DFT results

HSE predicts that BaY$_{2}$O$_{2}$ in I4/mmm has a calculated band gap E$_{g}$ of 0.00 eV.

BLYP predicts that a platinum-on-iridium substitution in FeIr$_{3}$ in Pm-3m (x_Pt = 16.7%) (remark: doubtful) has a density of electronic states g(E) within roughly 0.4 eV on either side of the Fermi level of 1.079 states/eV per atom and a maximum atom-resolved spin moment of 2.792 Bohr magnetons.